Computed values

| formula | symmetry | system | method | remark | result |
|---|---|---|---|---|---|
| diamond cubic Si | #227 | pair made of substitutional Zn and the Ni interstitial (Zn(Si)–Niᵢ), charge -1, spin 1/2, about Cs symmetry, nucleus: Si with 4 Si at 2.33 to 2.45 Å and 1 Ni at 2.34 Å, 2.34 Å from the atom with the most spin, mean of 2 alike | HSE06 | the isotropic part lacks core polarization | principal ²⁹Si hyperfine value (smallest in size) 21.6 MHz; principal ²⁹Si hyperfine value (middle in size) 23.2 MHz; principal ²⁹Si hyperfine value (largest in size) 25.0 MHz |
| F-terminated m-HfO₂(1̄11) (18.3 F nm⁻²) | - | surface Hf atom (bonded to 5 F and O, and to N of the adsorbate; 0.7 Å below the adsorbate-free surface's top heavy atom) beside intact adsorbed ZrCp(NMe2)3, coverage 0.76 per nm² | PBEsol ΔSCF on r2SCAN+rVV10 geometries | its lab check passed, but had no case like this; the surface is metastable, as it has a lower form; partly dissociated, with a bond stretched by over 18%; a bond of the surface opens; less sure, as electrons probably drifted into a level that the hole pulls down; less sure for a transition metal in a compound | core-level Hf 4f7/2 binding-energy shift (relative to the substrate's own line) 1.47 eV |